Calculated properties

amorphous InGaZnO4 of low density (4.75 g/cm³), O atom (bonded to 1 In, 1 Ga and 2 Zn at 1.87 to 2.26 Å), defect-free, quenched sample 8; r²SCAN with semicore states (remark: such values missed their lab check; a learned potential made the glass); ¹⁷O quadrupolar coupling constant C_Q -4.13 MHz